zirconium at the Σ11 (113)[1-10] symmetric tilt boundary of body-centered cubic Mo, Γ = 1/0.99 atoms/nm² by RPBE (remark: the same calculation in r2SCAN missed its lab check) → minimum segregation energy over all sites, relative to a substitutional site in bulk Mo (negative if bound) -1.47 eV